First-principles data

PBEsol predicts that Sc2GaAl2Sb5 [P1] (Cm order with 42% unlike pairs) has a theoretical band gap of 0.70 eV.